DFT results

1. MgUB2O7 (space group Pbcm), temperature: 600 K: r2SCAN meta-GGA frequency at 50% cumulative lattice thermal conductivity 53 cm-1, frequency at 90% cumulative lattice thermal conductivity 247 cm-1